Calculated properties

HSE06 ΔSCF on r²SCAN geometries predicts that a Zn atom (neighbours O at 1.88, 1.90 and 1.91 Å; nearest metal Zn at 2.79 Å; 2.65 Å from the defect) at an O vacancy (charge +2; the missing O was bonded to 1 In, 1 Ga and 1 Zn; nearest metals In at 2.2 Å, Zn at 2.7 Å, Ga at 2.8 Å, Zn at 3.0 Å and Zn at 3.2 Å) in low-density amorphous InGaZnO$_4$ (5.24 g/cm³) (remark: not checked against measurements; a learned potential made the glass; without the cell's charged background, about 0.2 eV higher per unit of positive charge) has a core-level Zn 2p binding-energy shift (relative to its element's mean in the defect-free film) of 0.24 eV.